Simulation summary

Calculations on a neutral lithium interstitial in 4H-Ge (P6₃/mmc) (cell size N_atoms = 32) with r2SCAN meta-GGA yield a computed HOMO-LUMO energy gap ΔEHL of 0.000 eV.
With HSE06 hybrid DFT, we obtain for a neutral zinc monovacancy in rhombohedral ZnNi₃O₄ (R-3m) (cell size N_atoms = 32) a computed widest gap in the density of states around EF of 3.316 eV, a computed HOMO-LUMO energy gap ΔEHL of 0.000 eV, a total spin moment per cell of 2 μ_B and a maximum local spin moment of 1.680 μ_B.
With HSE06@PBE, we obtain for a 2D sheet of boehmite (HAlO₂) (Cmc2₁) (layer number N = 1) an ionization potential (IP) of 7.01 eV.
Calculations on orthorhombic AlGa₃Sb₃As (Amm2) with RPBE yield a computed Eg of 0.00 eV.
With DFT (PBEsol), we obtain for Al substituting for Sn in AgCuNiSn (F-43m) (1 in 8) a DOS within ~0.4 eV of EF of 0.398 states/eV per atom.
With DFT (PBEsol), we obtain for a (110) slab of rock-salt InN (Fm-3m) (11.5-Å-thick slab) a vacuum work function of 4.51 eV.
With DFT-LDA, we obtain for a (110) slab of chalcopyrite CuGaSe₂ (8.0-Å-thick slab) an ionization potential (IP) of 5.41 eV.
With DFT-LDA, we obtain for a (10-11) slab of rhombohedral SnSb₂S₂Te₂ (R-3m) (10.6-Å-thick slab) a computed Eg of 0.00 eV.